OH-terminated α-cristobalite SiO2(101) with 4.9 OH nm⁻² as single silanols, reaction O-AlMeCl* + H → O-AlMe* + HCl (ligand's removal by a hydrogen atom; following O-H* + AlMe2Cl → O-AlMeCl* + CH4; the grafted Al is bonded to one O and one OH of the surface), simulation box cross-sectional area: 1.63 nm2
functional: r2SCAN+rVV10
highest occupied level of the slab (after the step, with any gaseous product gone, relative to vacuum): -4.50 eV
lowest unoccupied level of the slab (after the step, with any gaseous product gone, relative to vacuum): -2.34 eV
change in the cell's outward dipole (after the step, with any gaseous product gone, from the surface before the step): 0.18 e Å

Br/Ge(100)-(2×1) with Br-Ge-Ge-Br dimers, etch step (*Ge)2(*GeBr)GeBr + H2O(g) → (*Ge)2(*GeBr)Ge(OH) + HBr(g) (H2O replacing Br), simulation box with 1.28 nm² in-plane area
functional: r2SCAN+rVV10
remark: its k-points omit Γ, so the gap may be too wide
highest occupied level of the slab (before the step, relative to vacuum): -6.04 eV
lowest unoccupied level of the slab (before the step, relative to vacuum): -4.78 eV
highest occupied level of the slab (after the step, with any gaseous product gone, relative to vacuum): -6.04 eV

bare α-Al2O3(1-102), etch step (*F)2(*O)(*OH)2AlF → the surface without it + AlF3(g) (AlF3 leaving; once the site has reacted with 3 HF), 1.22 nm² cell
functional: r2SCAN+rVV10
highest occupied level of the slab (before the step, relative to vacuum): -6.79 eV
lowest unoccupied level of the slab (before the step, relative to vacuum): -1.97 eV

β-Si3N4(0001) with 6.0 NH2 and 6.0 NH per nm², reaction N-SiH2(NHtBu)* + NH2 → N-SiH(NHtBu)* + NH3 (hydrogen abstraction by a radical; following N-H* + SiH2(NHtBu)2 → N-SiH2(NHtBu)* + tBuNH2; the grafted Si is bonded to one NH of the surface), 1.50 nm² cell
functional: r2SCAN+rVV10
highest occupied level of the slab (after the step, with any gaseous product gone, relative to vacuum): -4.03 eV
lowest unoccupied level of the slab (after the step, with any gaseous product gone, relative to vacuum): -1.82 eV
change in the cell's outward dipole (after the step, with any gaseous product gone, from the surface before the step): -0.03 e Å

Si(100)-2×1 fully terminated by H–Si–Si–H dimers, reaction Si-H* + Zr(NEtMe)4 → Si-Zr(NEtMe)3* + HNEtMe (ligand exchange on a hydrogen-ended surface), simulation box cross-sectional area: 1.18 nm2
functional: r2SCAN+rVV10
remark: its k-points omit Γ, so the gap may be too wide
highest occupied level of the slab (before the step, relative to vacuum): -5.26 eV
lowest unoccupied level of the slab (before the step, relative to vacuum): -3.56 eV
highest occupied level of the slab (after the step, with any gaseous product gone, relative to vacuum): -4.32 eV
lowest unoccupied level of the slab (after the step, with any gaseous product gone, relative to vacuum): -2.64 eV

GaN(10-10) surface with one terminal Ga-F bond per top-layer Ga and one terminal N-H bond per top-layer N, etch step *Ga + *NH + HF(g) + H2O(g) → *Ga-F + *NH-H + H2O(g) (HF splitting its H-F bond over Ga and NH, with H2O as the proton's relay), simulation box with 0.99 nm² in-plane area
functional: r2SCAN+rVV10
highest occupied level of the slab (before the step, relative to vacuum): -8.09 eV
lowest unoccupied level of the slab (before the step, relative to vacuum): -5.20 eV